DFT results

* c-CH(CH3)CH2CH2CH2CH2/Ru(0001): r2SCAN+rVV10//rev-vdW-DF2 (remark: the same calculation in rev-vdW-DF2 missed its lab check) energy of adsorption (negative = exothermic) -0.96 eV, formation energy w.r.t. CH4(g) + H2(g) 3.59 eV
* atomic chlorine on fluorine-terminated silicon (111) with one fluorine per top-layer silicon atom, 0.87 adsorbates per nm²: ωB97M-V//r2SCAN+rVV10 (remark: not checked against measurements; an idealized termination; a bond of the surface opens) adsorption energy, defined as E(adsorbate/surface) − E(surface) − E(free adsorbate) -1.48 eV, E(adsorbate/surface) − E(surface) − ½E(Cl2) -0.23 eV
* SiH4/α-cristobalite SiO2(101) with 4.9 NH2 nm⁻², 0.61 intact molecules per nm²: RPA@PBEsol//r2SCAN+rVV10 (remark: not checked against measurements; the surface is metastable, as it has a lower form) adsorption energy, defined as E(adsorbate/surface) − E(surface) − E(free adsorbate) -0.14 eV
* Si2H6 adsorbed at the bare (0001) face of α-Al2O3, 0.73 intact molecules per nm²: ωB97M-V//r2SCAN+rVV10 (remark: not checked against measurements; at best metastable, as a reacted form is lower in r2SCAN+rVV10) adsorption energy, defined as E(adsorbate/surface) − E(surface) − E(free adsorbate) -0.81 eV
* Co(EtCp)2 adsorbed on Si-terminated CoSi2(111): optB88-vdW//rev-vdW-DF2 (remark: the same calculation in rev-vdW-DF2 missed its lab check) energy of adsorption (negative = exothermic) -1.95 eV, formation energy referenced to solid Co and gas-phase CH4 and H2 12.54 eV
* tBuCOOH adsorbed on bare Cu2O(111), 0.81 intact molecules per nm²: HSE06-D3//r2SCAN+rVV10 adsorption energy, defined as E(adsorbate/surface) − E(surface) − E(free adsorbate) -1.88 eV
* HI on the (110) surface of molybdenum precovered with 8.9 chlorine atoms per nm², in-plane cell area 1.12 nm²: rev-vdW-DF2 (remark: this method missed its lab check on clean surfaces) energy of adsorption (negative = exothermic) -0.20 eV
* adsorbed CF2 on hydroxylated bixbyite-type Y2O3(111), 3.1 bridging OH/nm², 0.52 intact molecules per nm²: RPBE-D3//r2SCAN+rVV10 (remark: not checked against measurements; at best metastable, as a reacted form is lower in r2SCAN+rVV10) adsorption energy, defined as E(adsorbate/surface) − E(surface) − E(free adsorbate) -1.76 eV